{"formula": "gaseous Ni(iPr-amd)", "case": "name: (N,N'-diisopropylacetamidinato)nickel", "xc": "ωB97M-V//ωB97X-D3(BJ)", "remark": "spin-contaminated; lacks the spin-orbit correction", "energy of the relaxed, rearranged anion relative to the anion at the neutral geometry [eV]": -0.24}
{"formula": "Si(110) surface covered with adsorbed chlorine", "case": "reaction PH3(g) + Cl* → PH2* + HCl(g) (exchange with a surface group; the two bonds swap partners) at a surface Si atom, cell cross-section 1.25 nm² parallel to the surface", "xc": "ωB97M-V//r2SCAN+rVV10 with a CCSD(T) cluster correction", "remark": "not checked against measurements; includes the strain of a crowded layer", "adsorption energy of the reactant before it reacts (negative values mean binding) [eV]": -0.20, "energy change on going from the separated reactants to the separated products [eV]": 0.43, "product-complex energy relative to the separated reactants (products adsorbed, not yet desorbed) [eV]": 0.26, "energy of desorption of the gaseous product [eV]": 0.17}
{"formula": "a-In–Ga–Zn–O with cation ratio In:Ga:Zn = 3:1:1", "case": "12 O atoms (those within 4 Å of the defect) at interstitial H (charge -1; as H on metal; nearest metals Zn at 1.7 Å, In at 1.9 Å, In at 3.0 Å, In at 3.3 Å and Ga at 3.4 Å)", "xc": "DFT-r2SCAN", "remark": "not checked against measurements; a learned potential made the glass; usually not the lowest form at this charge; without the cell's charged background, about 0.2 eV higher per unit of positive charge", "mean initial-state O 1s core-level shift (CLS) in binding energy vs. the same atoms without the defect [eV]": -0.06}
{"formula": "layer of CH3O adsorbed on the silicon-terminated (021) face of ZrSi2 (indexed with c < a < b)", "case": "0.92 nm² of surface per periodic cell", "xc": "r2SCAN+rVV10//rev-vdW-DF2", "remark": "not checked against measurements; the surface itself rearranges; lies above a mixture of thinner and denser layers in rev-vdW-DF2", "adlayer energy of formation normalized per adsorbate, 4.4 adsorbates per nm², reference gases CH4, H2O and H2 [eV]": -0.20}
{"formula": "β-Si3N4(0001) with 6.0 NH2 and 6.0 NH per nm², after F-for-NH2 exchange at 0.7 per nm²", "case": "simulation cell with a 1.50 nm² cross-section parallel to the surface", "xc": "rev-vdW-DF2//r2SCAN+rVV10", "surface-modification-induced change in vacuum level relative to the electrostatic potential at the slab center [eV]": 0.17}
{"formula": "hydroxyl-covered (0001) face of alpha-Al2O3 bearing 15.3 bridged OH groups per square nanometre", "case": "surface Al atom (bonded to 5 O; 1.4 Å below the adsorbate-free surface's top heavy atom) beside intact adsorbed TaCl5, adsorption density 0.73 nm⁻²", "xc": "PBEsol ΔSCF on r2SCAN+rVV10 geometries", "remark": "its lab check passed, but had no case like this; its calibration, in a metal, may not carry over; a bond of the surface opens", "Al 2p3/2 core ionization energy (relative to the vacuum level of the surface with no adsorbate, calibrated using one experimental peak) [eV]": 77.73}
{"formula": "gas-phase ion-pair formation e⁻ + InMe2(NMe3) → InMe(NMe3)⁺ + CH3⁻ + e⁻", "xc": "ωB97M-V//ωB97X-D3(BJ)", "remark": "not checked against measurements", "0 K thermochemical threshold energy [eV]": 7.69}
{"formula": "hydroxylated wz-ZnO(0001) slab with a bridging OH surface density of 5.6 nm⁻²", "case": "reaction MoO2Cl2 → MoO2Cl* + Cl*, cell footprint 1.08 nm²", "xc": "ωB97M-V//r2SCAN+rVV10", "remark": "r2SCAN+rVV10 missed its lab check on barriers; a higher saddle may lie on the way; a lower path may exist; other bonds change too; the polar slab has an unscreened field", "E_TS − E(separated reactants) [eV]": -3.34}
{"formula": "gas-phase dissociative ionization e⁻ + Ti(OiPr)3 → Ti(OiPr)2⁺ + OiPr + 2 e⁻", "xc": "r2SCAN-D4//ωB97X-D3(BJ)", "remark": "not checked against measurements", "0 K thermochemical threshold energy [eV]": 10.72}
{"formula": "GaN(0001) with an overlayer of Al2SiO5", "case": "O atom (bonded to 1 Al at 1.72 Å and 1 Ga at 1.83 Å with an angle of 127°; 1.0 Å into the amorphous Al2SiO5 from the interface at the Ga face (0001) of GaN) in a stack", "xc": "PBEsol ΔSCF on HSE06 geometries", "remark": "atoms' shifts narrowly missed their lab check; one small model of the interface", "O 1s BE shift (reference: mean peak position inside the amorphous Al2SiO5 film) [eV]": -1.77, "O 1s BE shift due to initial-state effects, relative to the average BE inside the a-Al2SiO5 layer [eV]": -0.87, "O 1s binding-energy shift due to final-state effects (reference: average line inside the amorphous Al2SiO5 film) [eV]": -0.90}
{"formula": "tetragonal HfO2:Ca,Nb (P42/nmc, 3.12% Ca and 6.25% Nb relative to all cations)", "case": "relaxed lattice parameters and positions (zero stress), one Hf29Nb2CaO64 SQS, no configurational averaging", "xc": "r2SCAN+rVV10", "remark": "not checked against measurements; the tetragonal cell is distorted, and is tetragonal only on average", "Hill-averaged bulk modulus [GPa]": 234, "modulus of rigidity (Hill average) [GPa]": 79}
{"formula": "low-density amorphous structure of InGaZnO4 at 5.53 grams per cubic centimetre", "case": "In atom (bonded to 5 O; 3.57 Å from the defect) at an O vacancy holding one H (charge -1; as H on metal; the missing O was bonded to 2 In and 1 Zn; nearest metals In at 2.0 Å, In at 2.1 Å, Zn at 2.7 Å, Zn at 3.5 Å and In at 3.6 Å)", "xc": "DFT-r2SCAN", "remark": "such values missed their lab check, which had only other elements; a learned potential made the glass; it may ionize in a larger cell; metals trap two of the electrons, and in HSE06 such forms are almost never as stable as charge +1; the sign means little, as η is near 1", "indium-115 quadrupolar coupling C_Q [MHz]": 383, "electric field gradient asymmetry parameter": 0.93}
{"formula": "zincblende AlAs", "case": "B dopant on an As site, in the q = -2 charge state", "xc": "DFT-PBEsol", "d_B–Al (4 nearest Al) [Å]": 2.08, "B–Al stretching force constant for the 4 nearest Al neighbors [eV/Å²]": 8.0}
{"formula": "germanium dangling bond with two O back-bonds and one Ge back-bond near the GeO2/Ge(001) interface (model no. 2)", "case": "1.1 Å into the amorphous GeO2 from interface 1, total charge 0, reaction: Ge• + H2 → Ge-H + H", "xc": "r2SCAN + harmonic transition-state theory", "remark": "one path at one site in one model; only H's modes are counted; no tunnelling; not checked against measurements", "hydrogen-to-deuterium isotope effect on the forward reaction rate at 125 °C": 4.2, "hydrogen-to-deuterium isotope effect on the forward reaction rate at 400 °C": 2.7}
{"formula": "amorphous In2O3", "case": "In atom (neighbours O at 2.12, 2.15, 2.30, 2.31, 2.39 and 2.58 Å; H at 1.84 Å; nearest metal In at 3.14 Å; 1.84 Å from the defect) at interstitial H (charge -1; as H on metal; nearest metals In at 1.8 Å, In at 2.0 Å, In at 2.2 Å, In at 3.0 Å and In at 3.4 Å)", "xc": "DFT-r2SCAN", "remark": "not checked against measurements; a learned potential made the glass; usually not the lowest form at this charge; includes a lasting rearrangement of the glass; without the cell's charged background, about 0.2 eV higher per unit of positive charge; with the core hole its sign may differ", "initial-state In 1s binding energy relative to the average for indium in the defect-free film [eV]": 0.29, "In 1s binding energy shift without final-state effects, relative to the same atom in the absence of the defect [eV]": -0.25}
{"formula": "carbon-depositing step CH2C(O)CHC(C)O* → CH2C(O)CHCO* + C* on the (0001) face of ruthenium", "xc": "rev-vdW-DF2", "remark": "this method missed its lab check", "forward activation barrier from the adsorbed reactant [eV]": 0.82}
{"formula": "m-phase Hf0.5Zr0.5O2 (P21/c) containing aluminum at 6.25% and tantalum at 6.25% of all cations", "case": "polar-phase (001) in-plane lattice, ε_∥ = +2%, this phase in its lowest-energy epitaxial orientation, single quasirandom Hf14Zr14Al2Ta2O64 supercell", "xc": "r2SCAN+rVV10", "effective number of nearest neighbors of Ta": 6.6, "mean bond length around Ta [Å]": 2.038, "effective number of nearest neighbors of O": 3.3, "mean bond length around O [Å]": 2.109}
{"formula": "EtSH adsorbed on fluorinated rutile TiO2(110), with 5.2 terminal F and 5.2 bridging F per nm²", "case": "molecularly adsorbed at 0.87 per nm²", "xc": "HSE06-D3//r2SCAN+rVV10", "remark": "not checked against measurements; depends on the slab's thickness; the surface is metastable, as it has a lower form", "adsorption energy (negative if bound) [eV]": -0.43}
{"formula": "α-cristobalite SiO2(101) with 4.9 Cl per nm²", "case": "reaction Cl* + SiMe3(NMe2) → NMe2* + SiMe3Cl (SiMe3(NMe2) = (dimethylamino)trimethylsilane), 1.63 nm² cell", "xc": "HSE06-D3(BJ)//r2SCAN+rVV10", "remark": "r2SCAN+rVV10 missed its lab check on barriers", "E_TS − E_IS, with the adsorbed state as initial state (IS) [eV]": 1.72, "E_TS − E(separated reactants) [eV]": 1.24}
{"formula": "tetragonal Mg", "sg": "I4/mmm", "case": "geometry optimized at the r²SCAN level", "xc": "DFT-HSE06", "remark": "in the main functional it relaxed into a higher symmetry; the lattice has imaginary phonons at 295 K in one or more functionals", "⟨v_F⟩ [×10⁵ m/s]": 14.3}
{"formula": "Cl⁻ production by DEA to gas-phase AuCl(N2) with Au(N2) as the neutral fragment", "xc": "PBE0-D3(BJ)//ωB97X-D3(BJ)", "remark": "not checked against measurements; a ligand is only loosely held, with no true bond", "0 K thermochemical threshold energy [eV]": 0.64}
{"formula": "H interstitial near the amorphous HfO2/amorphous Al2O3 interface", "case": "within amorphous HfO2, 4.5 Å off interface 2, attached to 1 O in charge state q = +1, to 2 Hf in charge state q = -1, electron chemical potential at the VBM of a-HfO2, H2 molecules as reference", "xc": "HISS", "remark": "one site in one model; not converged with the cell's size; not checked against measurements", "defect formation energy in charge state -1 [eV]": 4.45}
{"formula": "intermediate in the insertion channel leading to Al(SiH2F)F2 in the gas-phase AlF3 + SiH2 reaction", "case": "singlet, both breaking and forming bonds present", "xc": "ωB97X-D3(BJ)", "d(Al–F) for the bond broken by the reaction [Å]": 1.99, "Mayer bond order (MBO) of the Al–F bond cleaved during the reaction": 0.40, "Al–Si distance (bond formed in the reaction) [Å]": 2.33, "Mayer bond order of the Al–Si bond formed in the reaction": 0.88, "Si–F distance (bond formed in the reaction) [Å]": 1.77, "Mayer bond order of the Si–F bond formed in the reaction": 0.66}
{"formula": "dissociative attachment of a free electron to BiBr3 (gas phase, products BiBr2⁻ and Br)", "xc": "PBE0-D3(BJ)//ωB97X-D3(BJ)", "remark": "not checked against measurements", "0 K thermochemical threshold energy [eV]": 0.13}
{"formula": "Pca2_1 ZrO2:Sn with 6.25% Sn on the cation sublattice and 1.56% uncompensated O vacancies on the O sublattice", "case": "zero stress, single Zr30Sn2O63 SQS, homogeneous polarization switching via the tetragonal phase", "xc": "DFT-PBEsol", "remark": "the same calculation in r2SCAN+rVV10 missed its lab check; real films switch at far lower fields", "ideal coercive field from the steepest point of the switching energy profile, forward [MV/cm]": 7.4, "intrinsic coercive field from max. dE/dP along the path, backward switching [MV/cm]": 4.8}
{"formula": "gas-phase dissociative electron attachment e⁻ + GeEtCl3 → GeEtCl2⁻ + Cl", "xc": "PBE0-D3(BJ)//ωB97X-D3(BJ)", "remark": "not checked against measurements", "0 K thermochemical threshold energy [eV]": 1.23}
{"formula": "gas-phase dissociative electron attachment e⁻ + ZnMe(NC4H8) → Zn(NC4H8)⁻ + CH3", "case": "ligand: pyrrolidino", "xc": "ωB97M-V//ωB97X-D3(BJ)", "remark": "not checked against measurements", "0 K thermochemical threshold energy [eV]": 1.84}
{"formula": "bare Cu(111)", "case": "reaction Zr(NMe2)4 → C8H23N4Zr* + H* (by C-H scission; Zr(NMe2)4 = tetrakis(dimethylamido)zirconium), 0.88 nm² cell", "xc": "rev-vdW-DF2//r2SCAN+rVV10", "remark": "not checked against measurements", "adsorbed-product state energy with respect to the isolated reactants (with annealing of the surface) [eV]": -0.93}
{"formula": "CO2 adsorbed on 4H-SiC(0001), with one H on each top Si atom", "case": "coverage 1.02 per nm², intact", "xc": "ωB97M-V//r2SCAN+rVV10", "remark": "not checked against measurements", "adsorption energy (negative if bound) [eV]": -0.15}
{"formula": "pre-reaction adduct of MoOF4 with Si(OH)(NH2)3 on the gas-phase route to MoO(OSi(NH2)3)F3 + HF", "case": "singlet; second reactant: a molecular model of a silanol on nitride; surface modeled: silicon nitride", "xc": "PBE0-D3(BJ)//ωB97X-D3(BJ)", "remark": "not checked against measurements", "enthalpy change from the free reactants at 298 K [kJ mol⁻¹]": -98.7}
{"formula": "AsH3 on clean Ge(100)-p(2×2) with buckled dimers", "case": "coverage 0.78 per nm², reacted: split into AsH2 (on Ge) and H (on Ge), 1 As-H bond opened", "xc": "r2SCAN+rVV10", "remark": "this method missed its lab check; other products may be lower", "reaction energy for chemisorption from the gas, with reaction at the surface (negative = exothermic) [eV]": -1.56}
{"formula": "amorphous Ga-Zn-O with Ga:Zn = 2:1", "case": "O atom (neighbours Ga at 1.84 Å (which has 4 O), Ga at 1.84 Å (4 O), Zn at 2.05 Å (4 O); 2.13 Å from the defect) at an O vacancy (charge +2; the missing O was bonded to 1 Ga and 2 Zn; nearest metals Ga at 1.9 Å, Zn at 2.9 Å, Ga at 2.9 Å, Zn at 3.0 Å and Zn at 3.1 Å)", "xc": "HSE06 ΔSCF on r2SCAN geometries", "remark": "not checked against measurements; a learned potential made the glass; without the cell's charged background, about 0.2 eV higher per unit of positive charge", "ΔE_B(O 1s) with respect to the pristine-film O average [eV]": 0.29}